Relaxed structures from a DFT study of MoOCl4 adsorbed on Si-terminated Mo3Si(110) precovered with 17.7 Mo per nm²

They can include metastable forms and reference structures, such as a clean host or a free molecule. Learned potentials proposed many of the starting structures, and made any amorphous part.

A slab (4 Cl, 73 Mo, 1 O and 24 Si atoms), relaxed in rev-vdW-DF2 with the first 32 atoms held:
102
Lattice="11.9807 0 0 -3.9936 11.2955 0 0 0 27.5" pbc="T T F"
Si 5.99 0 6
Si 9.984 1.412 6
Si 1.997 2.824 6
Si 5.99 4.236 6
Si -1.997 5.648 6
Si 1.997 7.06 6
Si 5.99 8.472 6
Si -1.997 9.884 6
Mo 0.499 0.706 6.865
Mo 3.494 0.706 6.865
Mo -0.499 3.53 6.865
Mo 8.486 3.53 6.865
Mo 4.493 6.354 6.865
Mo 7.488 6.354 6.865
Mo 0.499 9.178 6.865
Mo 3.494 9.178 6.865
Mo 7.987 0.706 7.729
Mo 5.99 2.118 7.729
Mo 3.994 3.53 7.729
Mo 1.997 4.942 7.729
Mo 0 6.354 7.729
Mo -1.997 7.766 7.729
Mo 7.987 9.178 7.729
Mo 5.99 10.589 7.729
Mo 1.498 2.118 8.594
Mo 10.483 2.118 8.594
Mo 6.489 4.942 8.594
Mo 9.485 4.942 8.594
Mo 2.496 7.766 8.594
Mo 5.491 7.766 8.594
Mo -1.498 10.589 8.594
Mo 1.498 10.589 8.594
Si 0.004 0.006 9.427
Si 3.986 1.401 9.43
Si 7.994 2.839 9.426
Si -0.011 4.224 9.436
Si 4.005 5.661 9.436
Si 7.978 7.047 9.434
Si 0.011 8.485 9.428
Si 3.987 9.876 9.432
Mo 6.511 0.743 10.315
Mo 9.464 0.684 10.332
Mo 5.469 3.502 10.323
Mo 2.512 3.558 10.322
Mo 1.486 6.33 10.322
Mo -1.475 6.389 10.32
Mo -2.517 9.144 10.326
Mo 6.503 9.198 10.326
Mo 1.991 0.702 11.169
Mo -0.01 2.101 11.185
Mo 9.977 3.523 11.187
Mo 7.991 4.948 11.187
Mo 5.991 6.36 11.189
Mo 4.002 7.781 11.194
Mo 2.006 9.187 11.187
Mo 0.001 10.586 11.173
Mo 4.454 2.069 12.048
Mo 7.517 2.169 12.037
Mo 0.474 4.905 12.035
Mo 3.525 4.972 12.043
Mo -0.457 7.804 12.039
Mo 8.457 7.738 12.062
Mo 4.468 10.582 12.06
Mo 7.504 10.6 12.052
Si 9.979 5.646 12.849
Si 5.972 0.011 12.856
Si 9.999 1.426 12.921
Si 1.985 2.784 12.854
Si 5.997 4.233 12.853
Si 2.015 7.08 12.876
Si 5.981 8.455 12.929
Si -1.979 9.91 12.871
Mo 0.531 0.705 13.887
Mo 3.448 0.669 13.912
Mo -0.508 3.501 13.863
Mo 8.541 3.573 13.914
Mo 7.452 6.275 13.876
Mo 4.519 6.372 13.902
Mo 0.519 9.243 13.91
Mo 3.449 9.166 13.875
Mo -1.942 7.763 14.448
Mo 7.939 0.749 14.495
Mo 5.971 2.131 14.458
Mo 3.964 3.52 14.469
Mo 1.987 4.927 14.468
Mo 0.023 6.352 14.461
Mo 5.991 10.592 14.518
Mo 8.009 9.133 14.578
Mo 1.535 2.342 15.41
Mo 6.413 4.721 15.355
Mo 9.628 5.096 15.353
Mo 2.51 7.591 15.384
Mo 5.408 8.005 15.446
Mo 1.554 10.783 15.382
Mo 10.538 1.892 15.495
Mo -1.749 10.381 15.487
Cl 8.933 0.359 16.753
Mo 7.727 11.044 16.784
Cl 7.357 8.531 16.919
O -2.343 10.739 17.213
Cl 0.139 2.194 17.43
Cl 7.102 10.91 19.06

A slab (4 Cl, 73 Mo, 1 O and 24 Si atoms), relaxed in rev-vdW-DF2 with the first 32 atoms held:
102
Lattice="11.9807 0 0 -3.9936 11.2955 0 0 0 27.5" pbc="T T F"
Si 5.99 0 6
Si 9.984 1.412 6
Si 1.997 2.824 6
Si 5.99 4.236 6
Si -1.997 5.648 6
Si 1.997 7.06 6
Si 5.99 8.472 6
Si -1.997 9.884 6
Mo 0.499 0.706 6.865
Mo 3.494 0.706 6.865
Mo -0.499 3.53 6.865
Mo 8.486 3.53 6.865
Mo 4.493 6.354 6.865
Mo 7.488 6.354 6.865
Mo 0.499 9.178 6.865
Mo 3.494 9.178 6.865
Mo 7.987 0.706 7.729
Mo 5.99 2.118 7.729
Mo 3.994 3.53 7.729
Mo 1.997 4.942 7.729
Mo 0 6.354 7.729
Mo -1.997 7.766 7.729
Mo 7.987 9.178 7.729
Mo 5.99 10.589 7.729
Mo 1.498 2.118 8.594
Mo 10.483 2.118 8.594
Mo 6.489 4.942 8.594
Mo 9.485 4.942 8.594
Mo 2.496 7.766 8.594
Mo 5.491 7.766 8.594
Mo -1.498 10.589 8.594
Mo 1.498 10.589 8.594
Si 0.01 0.008 9.432
Si 3.984 1.401 9.436
Si 7.992 2.834 9.425
Si -0.004 4.226 9.431
Si 4.003 5.662 9.43
Si 7.978 7.05 9.429
Si 0.007 8.485 9.439
Si 3.99 9.871 9.427
Mo 6.505 0.722 10.318
Mo 9.476 0.68 10.326
Mo 5.471 3.501 10.33
Mo 2.525 3.561 10.323
Mo 1.479 6.331 10.327
Mo -1.478 6.381 10.333
Mo -2.521 9.152 10.321
Mo 6.513 9.207 10.328
Mo 1.994 0.709 11.189
Mo -0.006 2.115 11.183
Mo 9.978 3.521 11.172
Mo 7.988 4.939 11.169
Mo 5.995 6.351 11.186
Mo 4 7.773 11.18
Mo 2.01 9.184 11.187
Mo 0.001 10.593 11.193
Mo 7.493 2.128 12.024
Mo 0.472 4.903 12.047
Mo 3.52 4.995 12.04
Mo 8.46 7.729 12.047
Mo -0.475 7.815 12.05
Mo 4.492 10.561 12.041
Mo 4.475 2.076 12.061
Mo 7.511 10.64 12.06
Si 1.999 2.827 12.846
Si 10.013 1.433 12.923
Si 6.002 4.258 12.894
Si 9.975 5.63 12.873
Si 2.005 7.091 12.873
Si 5.993 8.476 12.88
Si -2.001 9.891 12.852
Si 1.977 11.262 12.905
Mo 8.472 3.59 13.802
Mo 3.445 0.652 13.897
Mo 0.533 0.781 13.903
Mo -0.532 3.498 13.902
Mo 7.485 6.287 13.898
Mo 4.541 6.449 13.878
Mo 0.517 9.208 13.937
Mo 3.525 9.154 13.886
Mo 8.016 0.745 14.444
Mo 7.979 9.148 14.449
Mo 3.999 3.596 14.453
Mo 1.986 4.976 14.466
Mo -0.02 6.343 14.48
Mo -1.99 7.732 14.474
Mo 5.947 2.123 14.569
Mo 6.038 10.589 14.599
Mo 1.659 2.326 15.339
Mo -1.653 10.389 15.336
Mo 2.348 7.704 15.373
Mo 1.824 10.653 15.422
Mo 10.171 2.076 15.518
Mo 6.362 4.817 15.548
Mo 9.658 4.872 15.468
Mo 5.709 7.788 15.462
Mo 7.677 2.893 16.585
O 9.589 3.465 16.913
Cl 10.415 0.073 16.953
Cl 5.653 1.326 16.958
Cl 5.928 6.36 17.42
Cl 7.295 3.318 18.843

A slab (4 Cl, 73 Mo, 1 O and 24 Si atoms), relaxed in rev-vdW-DF2 with the first 32 atoms held:
102
Lattice="11.9807 0 0 -3.9936 11.2955 0 0 0 27.5" pbc="T T F"
Si 5.99 0 6
Si 9.984 1.412 6
Si 1.997 2.824 6
Si 5.99 4.236 6
Si -1.997 5.648 6
Si 1.997 7.06 6
Si 5.99 8.472 6
Si -1.997 9.884 6
Mo 0.499 0.706 6.865
Mo 3.494 0.706 6.865
Mo -0.499 3.53 6.865
Mo 8.486 3.53 6.865
Mo 4.493 6.354 6.865
Mo 7.488 6.354 6.865
Mo 0.499 9.178 6.865
Mo 3.494 9.178 6.865
Mo 7.987 0.706 7.729
Mo 5.99 2.118 7.729
Mo 3.994 3.53 7.729
Mo 1.997 4.942 7.729
Mo 0 6.354 7.729
Mo -1.997 7.766 7.729
Mo 7.987 9.178 7.729
Mo 5.99 10.589 7.729
Mo 1.498 2.118 8.594
Mo 10.483 2.118 8.594
Mo 6.489 4.942 8.594
Mo 9.485 4.942 8.594
Mo 2.496 7.766 8.594
Mo 5.491 7.766 8.594
Mo -1.498 10.589 8.594
Mo 1.498 10.589 8.594
Si 0.009 0.016 9.432
Si 3.99 1.405 9.427
Si 7.997 2.837 9.434
Si -0.009 4.228 9.43
Si 3.998 5.658 9.431
Si 7.98 7.045 9.438
Si 0.009 8.483 9.434
Si 3.98 9.87 9.429
Mo 6.515 0.74 10.322
Mo 9.464 0.672 10.32
Mo 5.476 3.507 10.323
Mo 2.511 3.558 10.33
Mo 1.473 6.325 10.324
Mo -1.47 6.384 10.328
Mo -2.518 9.153 10.323
Mo 6.5 9.196 10.313
Mo 2.007 0.72 11.176
Mo 0.005 2.133 11.183
Mo 9.985 3.531 11.188
Mo 7.989 4.945 11.187
Mo 5.973 6.34 11.195
Mo 3.986 7.764 11.184
Mo 1.996 9.176 11.188
Mo 0.001 10.599 11.174
Mo 4.486 2.094 12.049
Mo 8.466 7.728 12.043
Mo 4.466 10.54 12.042
Mo 7.52 10.621 12.031
Mo 7.512 2.158 12.059
Mo 0.474 4.908 12.059
Mo 3.496 4.967 12.057
Mo -0.462 7.825 12.056
Si 9.978 1.418 12.853
Si 1.984 2.802 12.899
Si 6.034 4.251 12.901
Si -1.986 5.653 12.86
Si 1.985 7.066 12.882
Si 5.978 8.449 12.871
Si -1.962 9.902 12.858
Si 1.977 11.286 12.863
Mo 0.494 0.695 13.842
Mo 3.475 0.677 13.89
Mo -0.518 3.474 13.915
Mo 8.553 3.589 13.884
Mo 7.478 6.321 13.903
Mo 4.478 6.396 13.877
Mo 3.448 9.139 13.914
Mo 0.525 9.256 13.95
Mo 7.997 0.655 14.459
Mo 4.003 3.57 14.466
Mo 0.004 6.388 14.482
Mo -1.993 7.804 14.474
Mo 7.983 9.18 14.473
Mo 5.994 10.567 14.462
Mo 6.033 2.107 14.571
Mo 1.928 4.941 14.557
Mo 10.423 1.913 15.365
Mo 6.206 4.932 15.43
Mo 9.69 5.085 15.356
Mo 2.378 7.655 15.404
Mo 5.648 7.809 15.388
Mo -1.711 10.497 15.41
Mo 1.575 2.241 15.456
Mo 1.629 10.873 15.459
O 2.879 3.635 16.165
Mo 3.982 1.788 16.699
Cl 6.272 2.949 16.927
Cl 1.835 0.609 17.382
Cl 1.126 11.127 17.762
Cl 3.749 2.62 18.917

A slab (72 Mo and 24 Si atoms), relaxed in rev-vdW-DF2 with the first 32 atoms held:
96
Lattice="11.9807 0 0 -3.9936 11.2955 0 0 0 27.5" pbc="T T F"
Si 5.99 0 6
Si 9.984 1.412 6
Si 1.997 2.824 6
Si 5.99 4.236 6
Si -1.997 5.648 6
Si 1.997 7.06 6
Si 5.99 8.472 6
Si -1.997 9.884 6
Mo 0.499 0.706 6.865
Mo 3.494 0.706 6.865
Mo -0.499 3.53 6.865
Mo 8.486 3.53 6.865
Mo 4.493 6.354 6.865
Mo 7.488 6.354 6.865
Mo 0.499 9.178 6.865
Mo 3.494 9.178 6.865
Mo 7.987 0.706 7.729
Mo 5.99 2.118 7.729
Mo 3.994 3.53 7.729
Mo 1.997 4.942 7.729
Mo 0 6.354 7.729
Mo -1.997 7.766 7.729
Mo 7.987 9.178 7.729
Mo 5.99 10.589 7.729
Mo 1.498 2.118 8.594
Mo 10.483 2.118 8.594
Mo 6.489 4.942 8.594
Mo 9.485 4.942 8.594
Mo 2.496 7.766 8.594
Mo 5.491 7.766 8.594
Mo -1.498 10.589 8.594
Mo 1.498 10.589 8.594
Si 0.009 0.013 9.432
Si 3.984 1.399 9.432
Si 7.997 2.837 9.432
Si -0.009 4.223 9.432
Si 4.003 5.661 9.432
Si 7.978 7.046 9.432
Si 0.009 8.485 9.432
Si 3.984 9.87 9.432
Mo 6.511 0.737 10.322
Mo 9.463 0.675 10.322
Mo 5.469 3.499 10.322
Mo 2.518 3.561 10.322
Mo 1.476 6.323 10.322
Mo -1.476 6.385 10.322
Mo -2.518 9.147 10.322
Mo 6.512 9.209 10.322
Mo 1.997 0.706 11.186
Mo 0 2.118 11.187
Mo 9.984 3.53 11.187
Mo 7.987 4.942 11.187
Mo 5.99 6.354 11.187
Mo 3.994 7.766 11.187
Mo 1.997 9.178 11.187
Mo 0 10.589 11.187
Mo 4.461 2.073 12.055
Mo 7.519 2.162 12.055
Mo 0.468 4.897 12.055
Mo 3.526 4.986 12.055
Mo 8.455 7.721 12.055
Mo -0.468 7.81 12.055
Mo 4.462 10.545 12.055
Mo 7.52 10.634 12.055
Si 9.992 1.423 12.857
Si 1.989 2.813 12.857
Si 5.999 4.247 12.857
Si 9.976 5.637 12.857
Si 2.005 7.07 12.857
Si 5.983 8.46 12.857
Si -1.989 9.895 12.857
Si 1.989 11.284 12.856
Mo 3.46 0.659 13.915
Mo 0.532 0.754 13.915
Mo -0.533 3.483 13.915
Mo 8.519 3.578 13.915
Mo 7.454 6.307 13.915
Mo 4.526 6.402 13.915
Mo 3.461 9.13 13.915
Mo 0.533 9.226 13.915
Mo 7.989 0.707 14.473
Mo 5.989 2.115 14.473
Mo 3.996 3.531 14.473
Mo 1.996 4.939 14.473
Mo 0.001 6.355 14.474
Mo -1.997 7.764 14.473
Mo 7.988 9.179 14.473
Mo 5.99 10.588 14.473
Mo 10.352 1.933 15.362
Mo 1.629 2.303 15.361
Mo 6.36 4.756 15.362
Mo 9.615 5.127 15.361
Mo 2.366 7.581 15.361
Mo 5.622 7.951 15.362
Mo -1.629 10.404 15.362
Mo 1.63 10.775 15.362
